Simulation summary

CaFeOS in Cmc2$_1$ by DFT-PBEsol → E$_{form}$ -1.67 eV atom⁻¹
Ba$_4$P$_2$ClBr in P2/m by DFT-PBEsol → E$_{form}$ -1.68 eV atom⁻¹